1. Cd3MgTe4 in P1, Cm ordering, 42% unlike pairs: LDA (remark: doubtful: it includes the strain energy of another functional's geometry) energy relative to the Pm order -0.048 meV/atom